DFT results

When Cu2MnO5 (space group No. 2) is calculated with r²SCAN+U, the energy above hull is 171 meV/atom and the density is 4.41 g/cm³.